Computed values

bare TiN(100), inhibitor layer of tris(dimethylamino)(methyl)silane (bound by SiMe(NMe2)3 → SiC7H20N3* + ½ H2), 1.78 nm² cell by r2SCAN+rVV10 (remark: this method missed its lab check on layers' densities and losses; its electronic state is in doubt; this layer may not form) → full-layer coverage, until sites run out or further molecules gain over 0.5 eV less than the first 1.1 molecules per nm²
bare Ru(0001) slab, reaction [C4H9S]* + AlH3(NMe3) → H* + [C4H9S]AlH2(NMe3)* (AlH3(NMe3) = trihydrido(trimethylamine)aluminium) at a full inhibitor layer of butanethiol (bound by BuSH → C4H9S* + ½ H2; 5.7 per nm²), less one molecule per cell,, slab cell with a surface area of 1.57 nm² by rev-vdW-DF2//r2SCAN+rVV10 (remark: not checked against measurements; other bonds change too) → final-state energy with products adsorbed, relative to reactants at infinite separation -2.22 eV, ΔE_rxn (separated reactants → separated products) 0.63 eV
bare Cu(100) slab, RuO4 adsorbed, slab cell with a surface area of 1.01 nm² by RPBE//r2SCAN+rVV10 (remark: not checked against measurements) → molecular adsorption energy, E(surface + molecule) − E(surface) − E(molecule) -1.23 eV
amorphous Al2O3 surface bearing 7.2 OH groups per nm², reaction acetone → acetone* (bound by its C and its O, with one of the surface's OH pulled off it and onto the C in the product's settled form), slab cell with a surface area of 1.11 nm² by ωB97M-V//r2SCAN+rVV10 (remark: r2SCAN+rVV10 missed its lab check on barriers; a lower path may exist; one patch of a glass that a learned potential made; the slab has a lower form) → apparent barrier (transition state vs. separated reactants) 0.04 eV
Ge(100) (2×1) reconstructed surface with every dimer atom capped by one H, reaction Ge-H* + Hf(NMe2)4 → Ge-Hf(NMe2)3* + HNMe2 (Hf(NMe2)4 = tetrakis(dimethylamido)hafnium), at a gas pressure of 10 Pa, in a 1.28 nm² simulation cell by transition-state theory on HSE06-D3(BJ)//r2SCAN+rVV10 (remark: r2SCAN+rVV10 missed its lab check on sticking probabilities) → log10(net TOF / s⁻¹) at 150 °C, without competing reactions 2.8, log10(net TOF / s⁻¹) at 250 °C, without competing reactions 1.8, log10(net TOF / s⁻¹) at 350 °C, without competing reactions 1.1, log10(net TOF / s⁻¹) at 450 °C, without competing reactions 0.6
amorphous HfO2 surface bearing 6.7 OH groups per nm², reaction [CHO2]* + HfCl4 → Cl* + [CHO2]HfCl3* at a full inhibitor layer of HCOOH (bound by HCOOH + OH* → CHO2* + H2O; 6.7 per nm²), at a gas pressure of 10 Pa, in a 1.19 nm² simulation cell by transition-state theory on optB88-vdW//r2SCAN+rVV10 (remark: not checked against measurements; from a constrained structure, not a true saddle; no saddle was found; one patch of a glass that a learned potential made; with estimated vibrations) → log10(forward TOF / s⁻¹) at 250 °C, without the back reaction 4.0
bare Co(0001) slab, reaction C5H14NSi* → CH3* + C4H11NSi* at a full inhibitor layer of (dimethylamino)trimethylsilane (bound by SiMe3(NMe2) → SiC5H14N* + ½ H2; 2.0 per nm²), slab cell with a surface area of 1.47 nm² by transition-state theory on rev-vdW-DF2//r2SCAN+rVV10 (remark: r2SCAN+rVV10 missed its lab check on layers' densities and losses; the products may lie far above their lowest places; with estimated vibrations) → log10 of the rate constant of the reverse reaction in s⁻¹ at 250 °C 5.3
bare Mo(110) slab, reaction [C6H5N]H* + Si(NCO)4 → [C6H5N]Si(NCO)3* + HNCO at a full inhibitor layer of aniline (bound by aniline → C6H6N* + ½ H2; 2.6 per nm²), at a gas pressure of 10 Pa, in a 1.54 nm² simulation cell by transition-state theory on r2SCAN+rVV10 (remark: not checked against measurements; a higher saddle may lie on the way; no saddle was found; the products lie above the transition state; with estimated vibrations) → log10(net TOF / s⁻¹) at 150 °C, without competing reactions -9.0, log10(net TOF / s⁻¹) at 250 °C, without competing reactions -8.5, log10(net TOF / s⁻¹) at 350 °C, without competing reactions -8.1
bare W(110), reaction PC8H19O3* → C8H18 + PHO3* at a full inhibitor layer of octylphosphonic acid (bound by OctPO3H2 → PC8H18O3* + ½ H2; 5.4 per nm²), 1.48 nm² cell by transition-state theory on rev-vdW-DF2//r2SCAN+rVV10 (remark: r2SCAN+rVV10 missed its lab check on layers' densities and losses; faster ways of decomposing weren't searched; other bonds change too; the products may lie far above their lowest places; with estimated vibrations) → log10(net TOF / s⁻¹) at 150 °C, without competing reactions -8.1, log10(net TOF / s⁻¹) at 250 °C, without competing reactions -4.0, log10(net TOF / s⁻¹) at 350 °C, without competing reactions -1.2, log10(net TOF / s⁻¹) at 450 °C, without competing reactions 0.9
amorphous SiO2 surface bearing 4.1 OH groups per nm², (1,3-cyclohexadiene)(methylcyclopentadienyl)iridium adsorbed on a full inhibitor layer of (dimethylamino)trimethylsilane (bound by SiMe3(NMe2) + H* → SiC3H9* + C2H7N; 2.8 per nm²), at a gas pressure of 10 Pa, in a 1.45 nm² simulation cell by transition-state theory on ωB97M-V//r2SCAN+rVV10 (remark: not checked against measurements; one patch of a glass that a learned potential made; the slab has a lower form; with estimated vibrations) → base-10 logarithm of the equilibrium fractional coverage of the intact adsorbate at 250 °C, without reactions -7.9
amorphous Si3N4 with 4.3 NH2 and 4.3 NH per nm², reaction N-H* + Ru(tmm)(CO)3 → N-Ru(CO)3(tmm·H)* (Ru(tmm)(CO)3 = tricarbonyl(trimethylenemethane)ruthenium) at a full inhibitor layer of phenol (bound by phenol → C6H5O* + H*; 1.7 per nm²), less one molecule per cell,, 1.16 nm² cell by ωB97M-V//r2SCAN+rVV10 (remark: not checked against measurements; its edge-sharing tetrahedra may be unusually reactive; one patch of a glass that a learned potential made; the slab has a lower form) → final-state energy with products adsorbed, relative to reactants at infinite separation -0.48 eV
bare Pt(111) slab, reaction Ru(tmm)(CO)3 → C7H5O3Ru* + H* (by C-H scission; Ru(tmm)(CO)3 = tricarbonyl(trimethylenemethane)ruthenium) at a full inhibitor layer of butanal (bound by butanal → C4H7O* + ½ H2; 5.4 per nm²), at a gas pressure of 10 Pa, in a 1.67 nm² simulation cell by transition-state theory on rev-vdW-DF2//r2SCAN+rVV10 (remark: not checked against measurements; a higher saddle may lie on the way; an unconfirmed saddle; assumes that the H is carried off; the inhibitors move aside, over an unknown barrier; the reference layer relaxed to a lower form; with estimated vibrations) → log10(net TOF / s⁻¹) at 150 °C, without competing reactions -38.7, log10(net TOF / s⁻¹) at 250 °C, without competing reactions -31.7, log10(net TOF / s⁻¹) at 350 °C, without competing reactions -26.9